Simulation summary

DFT-r2SCAN gives intermetallic SrCa$_2$LaPt [P4/mmm] an electric field gradient V$_{zz}$ at La of -8.48 ×10²¹ V/m², a magnitude of e²qQ/h at the La site of 42.3 MHz and a La NQR frequency ν$_{NQR}$ (highest line) of 9.06 MHz.